Simulation summary

ferroelectric orthorhombic HfO₂, substitutional Ti impurity at the Hf site paired with a vacant O site, charge -2, spin 1, on the O site with 4 Hf at a mean 2.18 Å, about C1 symmetry, nucleus: Ti with 6 O at 2.19 to 2.36 Å, part of the defect and with the most spin / HSE06 (remark: the electron may be partly the host's own) / net unpaired spin inside the atomic Voronoi polyhedron: 1.643 electrons / net s-electron spin within the atom's projector augmented-wave sphere: 0.011 electrons / PAW-sphere p spin population of the atom: 0.013 electrons / d-orbital spin population in the atom's PAW sphere: 1.472 electrons